the reaction MoCl5* + SiH3* → MoCl4* + SiH3Cl* on Mo/Si-terminated tetragonal MoSi2(110) by rev-vdW-DF2 → Mo-Cl bond length in the transition state (breaking bond) 3.17 Å, Cl–Si distance in the transition state, forming bond 2.87 Å, transition-state imaginary-mode wavenumber with immobile slab atoms, sign dropped 85 cm-1, Bader charge on the adsorbate in the transition state (net) -1.38 e, ZPE(TS) − ZPE(reactant state) 0.00 eV